## LaAgAu in C2/m, No. 12
r2SCAN results
net spin moment: 0.00 μB per atom

## LaNiRuSi2 in I-4m2, No. 119
r2SCAN results
net spin moment: 0.00 μB per atom

## PbThF6 in Pmc2_1, No. 26
r2SCAN+rVV10 results
net spin moment: 0.00 μB per atom

## HgAuTeCl in P2_1/m, No. 11
r2SCAN+rVV10 results
net spin moment: 0.00 μB per atom

## Cs2AgScF6 in Fm-3m, No. 225
r2SCAN results
net spin moment: 0.00 μB per atom

## LiAlO2 in I-42d, No. 122
r2SCANh results
net spin moment: 0.00 μB per atom

## UFe2SiC in Cmcm, No. 63
r2SCAN results
net spin moment: 0.00 μB per atom

## Ru3O5F in Pmn2_1, No. 31
PBE results
net spin moment: 0.00 μB per atom